Computed values

[DFT-r2SCAN] La3Mg7Pt4 in C2/m (remark: metallic, and in good metals electrons carry most of the heat): bulk over shear modulus = 3.15, longitudinal sound speed = 3.68 km/s, transverse sound speed = 1.74 km/s, mean sound speed = 1.96 km/s, Debye temperature = 207 K, minimum lattice thermal conductivity = 0.50 W/(m K)
[DFT-r2SCAN] SrLa2Mg9 in R-3m (remark: metallic, and in good metals electrons carry most of the heat): bulk over shear modulus = 1.83, longitudinal sound speed = 4.53 km/s, transverse sound speed = 2.55 km/s, mean sound speed = 2.83 km/s, Debye temperature = 277 K, minimum lattice thermal conductivity = 0.58 W/(m K)
[DFT-r2SCAN] ScCu4P2 in P42/mnm (remark: metallic, and in good metals electrons carry most of the heat): bulk over shear modulus = 2.27, longitudinal sound speed = 5.88 km/s, transverse sound speed = 3.10 km/s, mean sound speed = 3.46 km/s, Debye temperature = 436 K, minimum lattice thermal conductivity = 1.2 W/(m K)
[DFT-r2SCAN] ScMnCo in Imma (remark: metallic, and in good metals electrons carry most of the heat): bulk over shear modulus = 1.90, longitudinal sound speed = 5.55 km/s, transverse sound speed = 3.09 km/s, mean sound speed = 3.44 km/s, Debye temperature = 415 K, minimum lattice thermal conductivity = 1.1 W/(m K)
[DFT-r2SCAN] HoHO in F-43m: bulk over shear modulus = 1.68, longitudinal sound speed = 5.50 km/s, transverse sound speed = 3.17 km/s, mean sound speed = 3.52 km/s, Debye temperature = 458 K, minimum lattice thermal conductivity = 1.3 W/(m K)
[DFT-r2SCAN] Ba2Ni2Sn2N in C2/m (remark: metallic, and in good metals electrons carry most of the heat): bulk over shear modulus = 2.11, longitudinal sound speed = 3.52 km/s, transverse sound speed = 1.90 km/s, mean sound speed = 2.12 km/s, Debye temperature = 217 K, minimum lattice thermal conductivity = 0.48 W/(m K)
[DFT-r2SCAN] WFe4Pt in F-43m (remark: metallic, and in good metals electrons carry most of the heat): bulk over shear modulus = 2.04, longitudinal sound speed = 5.07 km/s, transverse sound speed = 2.76 km/s, mean sound speed = 3.08 km/s, Debye temperature = 393 K, minimum lattice thermal conductivity = 1.1 W/(m K)
[r2SCAN+rVV10] Zr3Sn2Se8 in C2/m: bulk over shear modulus = 2.69, longitudinal sound speed = 3.40 km/s, transverse sound speed = 1.69 km/s, mean sound speed = 1.90 km/s, Debye temperature = 187 K, minimum lattice thermal conductivity = 0.41 W/(m K)
[DFT-r2SCAN] ScHfTi2As2 in I4mm (remark: metallic, and in good metals electrons carry most of the heat): bulk over shear modulus = 1.65, longitudinal sound speed = 5.65 km/s, transverse sound speed = 3.27 km/s, mean sound speed = 3.63 km/s, Debye temperature = 416 K, minimum lattice thermal conductivity = 1.0 W/(m K)
[DFT-r2SCAN] ScIr2Si2 in I4/mmm (remark: metallic, and in good metals electrons carry most of the heat): bulk over shear modulus = 1.97, longitudinal sound speed = 5.71 km/s, transverse sound speed = 3.14 km/s, mean sound speed = 3.50 km/s, Debye temperature = 417 K, minimum lattice thermal conductivity = 1.1 W/(m K)
[DFT-r2SCAN] TiRuRhIn in F-43m (remark: metallic, and in good metals electrons carry most of the heat): bulk over shear modulus = 2.10, longitudinal sound speed = 5.84 km/s, transverse sound speed = 3.15 km/s, mean sound speed = 3.52 km/s, Debye temperature = 421 K, minimum lattice thermal conductivity = 1.1 W/(m K)
[DFT-r2SCAN] ordered LiTa0.125Nb0.875O3 in R3: bulk over shear modulus = 1.69, longitudinal sound speed = 6.52 km/s, transverse sound speed = 3.75 km/s, mean sound speed = 4.17 km/s, Debye temperature = 565 K, minimum lattice thermal conductivity = 1.6 W/(m K)
[DFT-r2SCAN] SrCa3Rh in Pm (remark: metallic, and in good metals electrons carry most of the heat): bulk over shear modulus = 1.95, longitudinal sound speed = 3.51 km/s, transverse sound speed = 1.94 km/s, mean sound speed = 2.16 km/s, Debye temperature = 196 K, minimum lattice thermal conductivity = 0.38 W/(m K)
[DFT-r2SCAN] La2Zn5Sn in Cmcm (remark: metallic, and in good metals electrons carry most of the heat): bulk over shear modulus = 1.64, longitudinal sound speed = 4.30 km/s, transverse sound speed = 2.49 km/s, mean sound speed = 2.77 km/s, Debye temperature = 296 K, minimum lattice thermal conductivity = 0.67 W/(m K)
[DFT-r2SCAN] Ca3FeN3 in Cmcm: bulk over shear modulus = 1.88, longitudinal sound speed = 6.87 km/s, transverse sound speed = 3.83 km/s, mean sound speed = 4.26 km/s, Debye temperature = 512 K, minimum lattice thermal conductivity = 1.3 W/(m K)
[DFT-r2SCAN] LaNi4Cu8 in I4/mmm (remark: metallic, and in good metals electrons carry most of the heat): bulk over shear modulus = 2.92, longitudinal sound speed = 4.89 km/s, transverse sound speed = 2.37 km/s, mean sound speed = 2.66 km/s, Debye temperature = 338 K, minimum lattice thermal conductivity = 0.98 W/(m K)